First-principles data

r²SCAN+rVV10 on rev-vdW-DF2 geometries gives an ordered monolayer of the silanetriol C11H26O3Si (O-H* + R-Si(OH)3 → O-Si(OH)2R* + H2O, R = undecyl) on β-Si₃N₄(0001) (6.0 OH/nm², 6.0 NH/nm²) (remark: not checked against measurements; the silanes aren't cross-linked; a small difference, which magnifies errors) a reaction energy per additional molecule as coverage goes from 2.00 to 4.00 nm⁻² (negative if favourable) of -0.9 eV. rev-vdW-DF2 gives an ordered monolayer of the carboxylic acid C3H6O2 (R-COOH → RCOO* + H*, R = ethyl, H* on a surface anion) on pristine (0001) face of the α polymorph of Al₂O₃ (remark: not checked against measurements; a small difference, which magnifies errors; at one density or more, a surface atom has sunk, which raises the work function, and another form may be as low) a reaction energy per additional molecule as coverage goes from 2.56 to 3.41 nm⁻² (negative if favourable) of -2.6 eV and a reaction energy per additional molecule as coverage goes from 3.41 to 5.11 nm⁻² (negative if favourable) of -2.1 eV.